Simulation summary

formula & symmetry & method & result \\
\hline
Rb3KTl2Cl6 & C2/m & r²SCAN+rVV10 & Rb RMS displacement per axis at 298 K 0.181 Å; K RMS displacement per axis at 298 K 0.177 Å; Tl RMS displacement per axis at 298 K 0.186 Å; Cl RMS displacement per axis at 298 K 0.188 Å \\
tetragonal yttrium oxyfluoride & - & r2SCAN meta-GGA & Y RMS displacement per axis at 298 K 0.066 Å; O RMS displacement per axis at 298 K 0.075 Å; F RMS displacement per axis at 298 K 0.107 Å \\
ClNa$_{3}$O$_{4}$W & P4/nmm & r2SCAN meta-GGA & Na RMS displacement per axis at 298 K 0.125 Å; W RMS displacement per axis at 298 K 0.090 Å; O RMS displacement per axis at 298 K 0.125 Å; Cl RMS displacement per axis at 298 K 0.121 Å \\
Bi$_{7}$F$_{11}$O$_{5}$ & C2 & r2SCAN meta-GGA & Bi RMS displacement per axis at 298 K 0.090 Å; O RMS displacement per axis at 298 K 0.098 Å; F RMS displacement per axis at 298 K 0.134 Å \\
Ba$_{2}$Cs$_{2}$S$_{6}$U & C2/m & r²SCAN+rVV10 & Cs RMS displacement per axis at 298 K 0.163 Å; Ba RMS displacement per axis at 298 K 0.129 Å; U RMS displacement per axis at 298 K 0.097 Å; S RMS displacement per axis at 298 K 0.126 Å \\
BaIn$_{2}$Se$_{2}$Te$_{2}$ & Cccm & r²SCAN+rVV10 & Ba RMS displacement per axis at 298 K 0.130 Å; In RMS displacement per axis at 298 K 0.128 Å; Te RMS displacement per axis at 298 K 0.127 Å; Se RMS displacement per axis at 298 K 0.125 Å \\
BaS$_{4}$Sr$_{3}$ & Cmmm & r²SCAN+rVV10 & Ba RMS displacement per axis at 298 K 0.091 Å; Sr RMS displacement per axis at 298 K 0.093 Å; S RMS displacement per axis at 298 K 0.096 Å \\
magnesium cyanamide & R$\bar{3}$m & r2SCAN meta-GGA & Mg RMS displacement per axis at 298 K 0.085 Å; C RMS displacement per axis at 298 K 0.079 Å; N RMS displacement per axis at 298 K 0.091 Å \\
Ag2SiTe3 & Cmc21 & r²SCAN+rVV10 & Ag RMS displacement per axis at 298 K 0.195 Å; Si RMS displacement per axis at 298 K 0.119 Å; Te RMS displacement per axis at 298 K 0.144 Å \\
F$_{2}$Ga$_{2}$O$_{4}$Si & Pnma & r2SCAN meta-GGA & Ga RMS displacement per axis at 298 K 0.061 Å; Si RMS displacement per axis at 298 K 0.054 Å; O RMS displacement per axis at 298 K 0.068 Å; F RMS displacement per axis at 298 K 0.089 Å \\
Cs$_{4}$CuK$_{2}$O$_{8}$Si$_{2}$ & P4$_{2}$/mnm & r2SCAN meta-GGA & Cs RMS displacement per axis at 298 K 0.140 Å; K RMS displacement per axis at 298 K 0.129 Å; Cu RMS displacement per axis at 298 K 0.110 Å; Si RMS displacement per axis at 298 K 0.100 Å; O RMS displacement per axis at 298 K 0.130 Å \\
CoO$_{10}$P$_{2}$V$_{2}$ & P2$_{1}$/c & r²SCAN+U & Co RMS displacement per axis at 298 K 0.076 Å; V RMS displacement per axis at 298 K 0.065 Å; P RMS displacement per axis at 298 K 0.062 Å; O RMS displacement per axis at 298 K 0.087 Å \\
Ru$_{3}$Sn$_{2}$Ta$_{2}$ & R3m & r2SCAN meta-GGA & Ta RMS displacement per axis at 298 K 0.056 Å; Ru RMS displacement per axis at 298 K 0.054 Å; Sn RMS displacement per axis at 298 K 0.061 Å \\
AuCaIn$_{2}$ & Cmcm & r2SCAN meta-GGA & Ca RMS displacement per axis at 298 K 0.112 Å; Au RMS displacement per axis at 298 K 0.104 Å; In RMS displacement per axis at 298 K 0.101 Å \\
CaCoOS & P63mc & r2SCAN meta-GGA & Ca RMS displacement per axis at 298 K 0.097 Å; Co RMS displacement per axis at 298 K 0.091 Å; O RMS displacement per axis at 298 K 0.094 Å; S RMS displacement per axis at 298 K 0.091 Å \\
BaCo2Sn2O7 & C2/m & r²SCAN+U & Ba RMS displacement per axis at 298 K 0.082 Å; Co RMS displacement per axis at 298 K 0.071 Å; Sn RMS displacement per axis at 298 K 0.055 Å; O RMS displacement per axis at 298 K 0.084 Å \\